PBEsol + non-self-consistent spin-orbit coupling on rescaled r2SCAN geometries gives IrAl3 (#194) a DOS_bulk(EF) of 0.254 states/(eV atom).